First-principles data

[PET-OMat-S (machine-learned potential)] CV2 (P-3m1): formation enthalpy = -0.52 eV per atom [lab value: CV2 (phase not stated): formation enthalpy -146 kJ/mol (298 K)]
[GGA-PBE] AuLi3 (Fm-3m) (remark: doubtful: it includes the strain energy of another functional's geometry): formation enthalpy = -0.41 eV per atom